DFT results

MgZnSe2 (P1) | SG4 | energy relative to the Pmc21 order 2.254 meV/atom